Mg6SiSnGe (#44) by PBEsol+D3 => energy of mixing ΔE_mix (reference states: Mg6SiGe2 and Mg6SiSn2, both in space group Immm) 6.061 meV per atom